formula & space group & system & method & remark & result \\
\hline
MnFeNi6 & P4/mmm & - & DFT-PBE & - & net magnetic moment 1.26 μB/atom \\
Ni$_{9}$GaAl$_{2}$ & P4/mmm, no. 123 & +2% uniaxial strain parallel to [100] & DFT (LDA) & - & volume 10.6 Å³/atom \\
VMo$_{2}$NbO$_{8}$ & Pmmm, no. 47 & under an applied pressure of 12 GPa & DFT (LDA) & doubtful & calculated band gap 0.00 eV \\
ZrRuSi & P$\bar{6}$2m, no. 189 & under an applied pressure of 12 GPa & DFT-PBE & doubtful & density of states within about 0.2 eV of the Fermi level 0.424 states/eV per atom \\